Calculated properties

Task: estimate the PBEsol result for Sn at the symmetric (10-13)[1-210] tilt GB in Ru (hcp) (areal solute density 1.5 atoms/nm²) (remark: the same calculation in r2SCAN missed its lab check).
Answer: minimum segregation energy over all sites, relative to the most stable bulk Ru site (negative if bound) -0.85 eV

Q: What does r²SCAN molecular dynamics give for the recoil ejection of Si from the surface of bare Si(111), with adatoms and rest atoms (2×2) (1.54 nm² cell at 0 K, one run after an energy transfer of 6.834 eV knocks the outermost Si outward along the normal, initially 4 Si–Si bonds to the surface)?
A: The maximum force opposing ejection of the Si atom is 3.46 eV/Å, the upward displacement of the Si atom at maximum force is 0.98 Å, the θ_exit (from the surface normal, as the Si comes clear) is 7 degrees, the in-plane Ek of the Si recoil as it escapes the surface is 0.01 eV, the total kinetic energy of the slab atoms at the moment the Si comes clear is 0.75 eV and the maximum atomic displacement in the slab as the Si atom clears the surface is 0.93 Å.

Task: estimate the HSE06 on r²SCAN+rVV10 geometries result for a parallel bilayer of GaSe-type AlTe in AbbA BccB stacking (atomic planes listed from the bottom, A/B/C for anions and a/b/c for cations) (remark: not checked against measurements).
Answer: calculated Eg 2.00 eV

Task: estimate the LAK on r²SCAN geometries result for an O atom (bonded to 1 In and 3 Zn; 3.43 Å from the defect) at an O vacancy (charge 0; the missing O was bonded to 2 In and 2 Zn; nearest metals In at 1.6 Å, Zn at 1.8 Å, In at 2.3 Å, Zn at 2.5 Å and Zn at 3.4 Å) in amorphous In-Ga-Zn-O (In:Ga:Zn = 2:1:3) (remark: such values missed their lab check; a learned potential made the glass).
Answer: ¹⁷O QCC (C_Q) 1.45 MHz

Task: estimate the PBEsol on r²SCAN geometries result for Ir migration by the vacancy mechanism in Ni2Si (space group Pnma) (on Ni's site, paired with a vacancy of Ni, axes b < a < c) (remark: the same calculation in r2SCAN missed its lab check).
Answer: Q at fixed vacancy concentration 1.31 eV

Task: estimate the r²SCAN+rVV10 on rescaled rev-vdW-DF2 geometries result for Pd substituting for one Mo atom at a depth of 4.6 Å in Si-terminated hexagonal MoSi2(10-11) (remark: the same calculation in rev-vdW-DF2 missed its lab check on pure metals).
Answer: Pd-for-Mo substitution energy vs. solid palladium and molybdenum 1.54 eV

Task: estimate the r²SCAN-D4/SMD//B3LYP-D4 result for the Ge–Ge bond-breaking reaction between water and Ge(OH)3-GeH3 (a cluster representing germanium) under aqueous conditions with H3PO4 as the assisting species (1 M etchant, 3 more waters treated explicitly, associative channel) (remark: this method missed its lab check).
Answer: relative Gibbs energy of the pre-reactive complex (25 °C, separated reactants as zero) 15.5 kJ mol⁻¹, G_rel of the 1st intermediate (adduct, T = 25 °C, referenced to separated reactants) 43.9 kJ mol⁻¹, ΔG(TS2, Ge–O formation + H transfer) vs. separated reactants at 25 °C 87.7 kJ mol⁻¹, relative Gibbs energy of the adduct INT2 (25 °C, separated reactants as zero) 85.7 kJ mol⁻¹, ΔG(separated reactants → Ge-O cleavage TS3) at 25 °C 109.5 kJ mol⁻¹ and Gibbs energy ΔG at 25 °C of the third intermediate (an adduct) referenced to infinitely separated reactants 51.3 kJ mol⁻¹

Q: What does G0W0 from r²SCAN + r²SCAN relaxation energies give for tungsten replacing strontium in Aurivillius-phase strontium bismuth tantalum oxide (space group Cmc21) (remark: spin-orbit coupling matters here, and is left out; less sure for a partly filled d or f shell; the host's gap is unsure; not converged with the cell's size; not checked against measurements)?
A: The (4+/3+) thermodynamic transition level above the valence band edge is 2.88 eV.

Task: estimate the HSE06 result for interstitial Ga in zinc-blende GaP (space group F-43m) (net spin 0 μB at charge +3 and 1 μB at charge +2) (remark: such energies were too low in their lab check).
Answer: vertical emission energy for radiative electron capture at charge state +3 1.85 eV, vertical excitation energy from the defect level to the CBM, initial charge state +2 2.13 eV, vertical optical emission energy, defect to valence band, charge +2 before capture 0.13 eV and vertical photoionisation energy for hole release from charge state +3 0.40 eV

Task: estimate the HSE06 on r²SCAN+rVV10 geometries result for Hf0.25Zr0.75O2 with the monoclinic P21/c structure, Y acceptors on 6.25% of the cation sublattice, O-site vacancies (1.56%) providing charge compensation (stress-free, Zr23Hf7Y2O63 SQS supercell, one configuration) (remark: not checked against measurements).
Answer: highest occupied state relative to that of the ferroelectric Pca2_1 phase (anion alignment) 0.05 eV and conduction band edge relative to that of the polar Pca21 phase, with levels aligned at the anions 0.32 eV

Task: estimate the result of a mean-field microkinetic model on rev-vdW-DF2 (worse than guessing on published processes) for three-reactant thermal ALD of nickel on the Ni(111) facet, with a Ni(CO)4 dose, then a HI dose, then a H2 dose (doses: 10 Pa for 2 s then 100 Pa for 10 s then 100 Pa for 10 s, with 5 s purges) (remark: this model missed its lab check; may miss an oxide, with no Hubbard U; the model has no sink for the precursor's carbon, so any that stays limits growth; by-products leave only because the model's crowding weakens their binding; unlimited, CVD-like growth from an endless supply of gas).
Answer: net growth per cycle (GPC) of Ni at 100 °C 3.4 atoms/nm² and net growth per cycle (GPC) of Ni at 400 °C 160000 atoms/nm²

Q: What does PBE0-D3(BJ)//ωB97X-D3(BJ) give for the reactant complex of the gas-phase abstraction Ir(Me-amd)(CO)2 + H → Ir(CH3NC(CH3)NCH2)(CO)2 + H2 (doublet; Me-amd: N,N'-dimethylacetamidinate) (remark: not checked against measurements)?
A: The H_rel (298 K, separated reactants as zero) is -137.4 kJ mol⁻¹.

Task: estimate the HSE06 result for magnesium replacing hafnium adjacent to yttrium replacing hafnium in hafnium zirconate (space group Pc) (polar orthorhombic phase, Hf and Zr in alternate (001) planes, charge 0, spin 1/2, about C1 symmetry, nucleus: O with 2 Hf at 2.09 to 2.13 Å, 1 O at 2.17 Å and 1 Zr at 2.21 Å, 2.17 Å from the atom with the most spin) (remark: a lower, rearranged state exists).
Answer: ¹⁷O HFC principal value Aii (lowest in magnitude) -1.82 MHz, oxygen-17 hyperfine interaction tensor eigenvalue with the middle absolute value -2.28 MHz, oxygen-17 hyperfine interaction tensor eigenvalue farthest from zero -179 MHz and core-polarisation term of the isotropic ¹⁷O HFCC 50.4 MHz

Q: What does CCSD(T)//ωB97X-D3(BJ) give for the gas-phase dissociative electron attachment e⁻ + La(vinyl)3 → La(vinyl)2⁻ + C2H3 (remark: not checked against measurements; spin-contaminated)?
A: The thermochemical threshold at 0 K is 2.57 eV.

Q: What does HSE06 give for W_Ga-H complex near the a-HfO2/a-InGaZnO4 interface (2.8 Å deep in a-InGaZnO4, measured from interface 1) (remark: one site in one model; includes a wider rearrangement of the stack; an unsure charge correction; its depth differs with its charge; not checked against measurements)?
A: The binding energy (positive if bound) relative to interstitial H 5.8 Å into the amorphous InGaZnO4, Fermi level at the VBM of amorphous InGaZnO4 is -0.30 eV, the binding energy (positive if bound) relative to interstitial H 5.8 Å into the amorphous InGaZnO4, Fermi level at mid-gap of amorphous InGaZnO4 is -0.30 eV and the EB, positive when bound, relative to interstitial H 5.8 Å deep in amorphous InGaZnO4, EF = E_CBM of amorphous InGaZnO4 is -0.30 eV.

Q: What does rev-vdW-DF2 give for the band of the bend of OH bonded to Si (mixed with the motion of the slab's own bonds; the lower in wavenumber of 2 such; one mode per cell) at the reacting site before the step O-H* + Si2Cl6 → O-Si(SiCl3)Cl2* + HCl (SiCl3 = trichlorosilyl) on a-SiO2 surface at a coverage of 4.1 OH/nm² (simulation cell of 1.5 nm²) (remark: not checked against measurements; one small patch, and a learned potential made the glass; less sure, as it couples to atoms that were held)?
A: The IIR per cell (E ⊥ surface) is 20 km/mol.

Task: estimate the HSE06 on r²SCAN geometries result for an In atom (bonded to 6 O at 2.10 to 2.35 Å) in amorphous In-Ga-Zn-O (In:Ga:Zn = 3:1:1) (melt-quench model no. 8, without defects) (remark: such values missed their lab check, which had only other elements; a learned potential made the glass).
Answer: ¹¹⁵In NQCC (C_Q) -208 MHz

Task: estimate the r²SCAN + one-dimensional multiphonon theory with HSE06 coupling result for beryllium replacing silicon adjacent to titanium replacing silicon in 4H-carborundum (space group P63mc) (first defect on the hexagonal (h) and second on the cubic (k) Si site, net magnetic moment 1 μB when the charge is -1 and 0 μB when it is -2) (remark: such values missed their lab check badly, and real capture can be far faster).
Answer: electron capture cross-section σn at 300 K via direct multiphonon emission, defect charge q = -1 before capture 5.9e-22 cm²

Q: What does r²SCAN+rVV10 give for Mg ad-cluster of 2 atoms on Ag(111) (most stable cluster geometry obtained, surface reaction not included) (remark: this method missed its lab check)?
A: The energy gain per atom on clustering of isolated adatoms (positive if clustering is favorable) is 0.04 eV, the E_detach (one atom to an isolated adatom) is 0.08 eV, the formation energy per metal atom (reference: bulk metal) is 0.24 eV and the binding energy per atom relative to free atoms (positive = bound) is 1.57 eV.

Task: estimate the HSE06+D3(BJ) result for a W vacancy near the interface of amorphous HfO2 on monolayer WSe2 (3.2 Å into the monolayer WSe2 from interface 2, at a site bonded to 6 Se) (remark: one site in one model; the carrier is trapped on other atoms nearby).
Answer: net spin polarization N↑ − N↓ in charge state -3 3 μ_B, smallest Se-Se interatomic distance across the vacant site (charge state -3) 3.19 Å and maximum on-site spin moment from Hirshfeld partitioning, on W, charge state -3 0.44 μ_B

Q: What does HSE06 give for interstitial Si near the interface of HfO2/SiO2 on Si(001) (1.3 Å into the amorphous HfO2 from interface 2, the first interface of SiO2 with HfO2, bonded to 1 Hf + 3 O at charge +2, bonded to 3 O + 1 Si at charge 0, Fermi level at the VBM of Si, against Si) (remark: one site in one model; not checked against measurements)?
A: The defect formation energy E_f for q = 0 is 2.75 eV.

Q: What does HSE06 ΔSCF on r²SCAN+rVV10 geometries give for a surface Ga atom (bonded to 5 O, and to O of the adsorbate; 1.8 Å below the adsorbate-free surface's top heavy atom) beside intact adsorbed MeOH on hydroxylated β-Ga2O3(010), with 5.8 terminal OH and 5.8 bridging OH per nm² (coverage 0.73 per nm²) (remark: its lab check passed, but had no case like this)?
A: The EB(Ga 2p3/2) − EB(substrate Ga 2p3/2) is 0.09 eV.

Task: estimate the PBEsol (partly with r²SCAN force constants) + T-matrix result for an oxygen interstitial defect in aluminium antimonide (space group F-43m) (in the q = -2 charge state) (remark: not checked against measurements; the defect's scattering is probably a little low; a charged defect's resonance can depend on the cell's size).
Answer: frequency of the lowest phonon-scattering resonance, sharp or broad, determined from scattering phase shifts 2.8 THz

Task: estimate the r2SCAN result for tantalum trialuminide (space group I4/mmm) (D0₂₂, shear (001)/[010], all other stress components relaxed).
Answer: true shear stress at a shear strain of 21% 18.1 GPa

Q: What does HSE06 ΔSCF on r²SCAN+rVV10 geometries give for a Si atom (in SiH3; bonded to 3 H, and to Cl of the surface) of reacted Si2H6 (split into ClH3Si (with Cl from the slab, with no bond to the surface) and SiH3 (on Ge)) on Si0.5Ge0.5(100)-(2×1) with the dangling bond of every dimer atom saturated by one Cl (adsorbed at an areal density of 0.82/nm²) (remark: its lab check passed, but had no case like this; one random arrangement of the alloy; other products may be lower)?
A: The binding energy Eb of the silicon 2p3/2 level with respect to the vacuum level of the surface without adsorbates (calibrated to one measured line) is 106.90 eV and the EB(Si 2p3/2) − EB(substrate Si 2p3/2) is 1.47 eV.

Task: estimate the DD-RSH-CAM result for zirconium replacing aluminum in InAl3As4 (space group P-43m) (atomically ordered alloy) (remark: a lower state may be missing; this method missed its lab check on levels).
Answer: zero-phonon line energy E_ZPL for capture of a hole by the defect with charge 0 1.38 eV, Franck-Condon shift dFC for capture of a hole by a center of charge 0 0.12 eV, emission peak energy for radiative hole capture in charge state 0 1.26 eV and PL FWHM (300 K, hole capture, initial charge 0) 0.19 eV

Q: What does r2SCAN give for a Ga atom (bonded to 4 O; 3.02 Å from the defect) at interstitial H (charge +1; as a hydroxyl; nearest metals Ga at 2.3 Å, Zn at 2.4 Å, Zn at 2.8 Å, Ga at 3.0 Å and Ga at 3.3 Å) in amorphous Ga-Zn oxide (Ga:Zn = 5:1) (remark: such values missed their lab check; a learned potential made the glass)?
A: The ⁷¹Ga quadrupolar coupling constant C_Q is 24.8 MHz and the electric field gradient asymmetry parameter is 0.29.

Q: What does rev-vdW-DF2 give for the band of the Mo-O stretch of O bonded to Mo (one mode per cell) at the reacting site before the step MoO2Cl* → MoO2* + Cl* (earlier: MoO2Cl2 dissociates at its bond to Cl) on bare p(2x2) Ge(100) slab with buckled Ge–Ge dimers (simulation cell of 1.3 nm²) (remark: not checked against measurements)?
A: The IIR per cell (E ⊥ surface) is 0.6 km/mol.

Q: What does r²SCAN molecular dynamics give for the recoil ejection of F from the surface of fluorine-modified reconstructed m-HfO2(001), with O replaced by 2 F (5.7 per 100 Å²) (single trajectory, topmost F bonded to 1 surface Hf atom and given 8.017 eV of kinetic energy along the outward normal, 1.06 nm² supercell, T = 0 K) (remark: the fragment may still share charge with the slab where its flight was stopped)?
A: The normal component of the F kinetic energy after 6.17 fs is 6.56 eV, the normal component of the F kinetic energy after 13.24 fs is 4.72 eV, the normal component of the F kinetic energy after 20.08 fs is 3.58 eV, the normal component of the F kinetic energy after 29.55 fs is 2.66 eV, the normal component of the F kinetic energy after 40.37 fs is 2.08 eV and the normal component of the F kinetic energy after 50.21 fs is 1.85 eV.

Q: What does TASK give for interstitial hydrogen close to the interface of o-Hf0.5Zr0.5O2(100) with amorphous Al2O3 (within amorphous Al2O3, 3.5 Å off interface 1, attached to 1 O in charge state q = +1, to 2 Al in charge state q = -1) (remark: one site in one model; its depth differs with its charge; the same calculation in HSE06 missed its lab check)?
A: The Et − EV (+1/-1, o-Hf0.5Zr0.5O2) is 3.51 eV.

Q: What does r2SCAN give for Y_W in a-W39Si23N38 (unweighted average over sites) (remark: a learned potential made the glass)?
A: The Bader charge of Y is 1.67 e, the Bader volume of Y is 12.9 Å³, the on-site magnetic moment of Y is 0 μ_B and the first-neighbour distance of the Y atom is 2.25 Å.

Task: estimate the transition-state theory on r²SCAN+rVV10 result for the reaction Ga-O + H2O → Ga-OH + H-O of one molecule with one Ga-O bond in InGaZnO4 with an amorphous structure (at one typical 1.84 Å bond of the attacked GaO4 unit, leaving O shared by 2 Ga and 1 Zn, its other bonds at 118° and 122° to this one) (remark: not checked against measurements; a learned potential made the glass; other bonds change too; the search is unsure in glasses with a metal; includes the molecule's move from another atom, where it may react more easily; the attacked bond doesn't fully break; no tunnelling or back reaction).
Answer: lg k at 400 °C (rate constant k in s⁻¹, reactant molecule already beside the bond) 12.3 and lg k at 900 °C (rate constant k in s⁻¹, reactant molecule already beside the bond) 12.7